{"compound": "Cu5HgSn2Te4Se4", "space_group": "P-42m", "system": "(110) surface", "method": "r2SCAN", "E_surf [J/m2]": 0.38}
{"compound": "monoclinic AlCu3GeS5", "space_group": "Cc", "system": "(110) surface plane", "method": "r2SCAN", "remark": "may be polar", "E_surf [J/m2]": 0.54}
{"compound": "rhombohedral bismuth selenide Bi3Se4", "space_group": "R-3m", "system": "(0001) surface plane", "method": "r2SCAN+D4", "E_surf [J/m2]": 0.13}
{"compound": "cubic aluminum chloride AlCl3", "space_group": "I4132", "system": "(310) surface plane", "method": "r2SCAN", "E_surf [J/m2]": 0.09}
{"compound": "orthorhombic Ga6O3N4", "space_group": "Imm2", "system": "(010) surface plane", "method": "r2SCAN", "remark": "may be polar", "E_surf [J/m2]": 1.42}
{"compound": "tetragonal Si2BP", "space_group": "I-42d", "system": "(110) surface plane", "method": "r2SCAN", "E_surf [J/m2]": 1.90}
{"compound": "hexagonal potassium fluoride KF", "space_group": "P63/mmc", "system": "(20-21) surface plane", "method": "r2SCAN", "E_surf [J/m2]": 0.37}
{"compound": "orthorhombic Cs3PO4", "space_group": "Pnma", "system": "(011) surface plane", "method": "r2SCAN", "E_surf [J/m2]": 0.20}
{"compound": "trigonal Rb2Mo3O12Se", "space_group": "P31c", "system": "(11-22) surface plane", "method": "r2SCAN", "remark": "perhaps lowered by a distortion", "E_surf [J/m2]": 0.45}
{"compound": "orthorhombic magnesium gallium aluminum oxide MgGaAlO4", "space_group": "Imma", "system": "(001) surface plane", "method": "r2SCAN", "remark": "may be polar", "E_surf [J/m2]": 1.74}
{"compound": "rhombohedral yttrium iridium oxide Y6IrO12", "space_group": "R-3", "system": "(21-31) surface plane", "method": "r2SCAN", "E_surf [J/m2]": 1.12}
{"compound": "monoclinic cesium titanium oxide Cs6Ti2O7", "space_group": "P21/c", "system": "(011) surface plane", "method": "r2SCAN", "E_surf [J/m2]": 0.31}
{"compound": "tetragonal ZnGeAs2", "space_group": "P-4m2", "system": "(001) surface plane", "method": "r2SCAN+rVV10", "E_surf [J/m2]": 0.80}
{"compound": "orthorhombic magnesium zinc antimonide MgZnSb4", "space_group": "F222", "system": "(010) surface plane", "method": "r2SCAN", "E_surf [J/m2]": 0.32}
{"compound": "orthorhombic silver indium aluminum telluride Ag2InAlTe4", "space_group": "P2221", "system": "(001) surface plane", "method": "r2SCAN", "E_surf [J/m2]": 0.35}
{"compound": "monoclinic SnGe7B24", "space_group": "Cm", "system": "(110) surface plane", "method": "r2SCAN", "remark": "may be polar", "E_surf [J/m2]": 2.14}
{"compound": "rhombohedral intermetallic Sc3CoRu3In", "space_group": "R-3m", "system": "(02-21) surface plane", "method": "r2SCAN", "E_surf [J/m2]": 2.04}
{"compound": "Cs2WO3(TeO3)", "space_group": "Pnma", "system": "(013) surface", "method": "r2SCAN", "E_surf [J/m2]": 0.25}
{"compound": "monoclinic gallium aluminum nitride Ga3AlN4", "space_group": "Pm", "system": "(013) surface plane", "method": "r2SCAN", "E_surf [J/m2]": 2.09}
{"compound": "YNbB4", "space_group": "Pmmm", "system": "(031) surface", "method": "r2SCAN", "E_surf [J/m2]": 2.41}
{"compound": "RbTlSnTeS2", "space_group": "Pnma", "system": "(001) surface", "method": "r2SCAN+rVV10", "E_surf [J/m2]": 0.19}
{"compound": "ScHf3N", "space_group": "Pmn21", "system": "(211) surface", "method": "r2SCAN", "E_surf [J/m2]": 1.88}
{"compound": "HgGaAlGeAs4", "space_group": "P222", "system": "(201) surface", "method": "r2SCAN", "E_surf [J/m2]": 0.65}
{"compound": "tetragonal lead bismuth selenide Pb12Bi2Se15", "space_group": "I4/m", "system": "(101) surface plane", "method": "r2SCAN+rVV10", "E_surf [J/m2]": 0.39}
{"compound": "tetragonal gallium aluminum phosphide Ga3AlP4", "space_group": "I-42m", "system": "(211) surface plane", "method": "r2SCAN", "E_surf [J/m2]": 1.12}
{"compound": "Cs2Pd3SnSe6", "space_group": "R-3m", "system": "(0001) surface", "method": "r2SCAN+rVV10", "E_surf [J/m2]": 0.20}
{"compound": "C54 TiSi2", "system": "(111) surface plane", "method": "r2SCAN", "E_surf [J/m2]": 1.62}
{"compound": "triclinic GaCuGeSiAs2P2", "space_group": "P1", "system": "(1-10) surface plane", "method": "r2SCAN", "remark": "may be polar", "E_surf [J/m2]": 0.88}
{"compound": "rhombohedral rubidium tin oxide Rb2Sn2O3", "space_group": "R-3m", "system": "(10-17) surface plane", "method": "r2SCAN", "E_surf [J/m2]": 0.42}
{"compound": "tetragonal intermetallic ZrPd2", "space_group": "I4/mmm", "system": "(110) surface plane", "method": "r2SCAN", "E_surf [J/m2]": 1.51}
{"compound": "CoAlO3", "space_group": "R-3", "system": "(01-12) surface, no spin", "method": "r2SCAN", "E_surf [J/m2]": 1.86}
{"compound": "monoclinic sodium gold sulfide NaAuS", "space_group": "C2/m", "system": "(100) surface plane", "method": "r2SCAN", "E_surf [J/m2]": 0.27}